Calculations on HfTi$_2$SiC$_4$ (P3m1) with r2SCAN-L yield a formation energy of -0.31 eV/atom.